Computed values

Crystal & Case & Functional & Remark & Overall reaction energy, normalised to the number of atoms removed [eV] \\
\hline
fluorinated monoclinic HfO2(-111), with 18.3 F per nm² & reaction Hf* + 4 F* + NH3(g) → Hf vacancy + HfF3(NH2)(g) + HF(g) at a top Hf atom (originally bonded to 6 F; already out on the surface, 6.3 Å from its lattice site), in a rebuilt form of the surface, 1.31 nm² cell & RPBE//r²SCAN+rVV10 & r2SCAN+rVV10 missed its lab check on which materials etch; the surface has many rebuilt forms, and lower ones may exist; the surface is metastable, as it has a lower form & 2.09 \\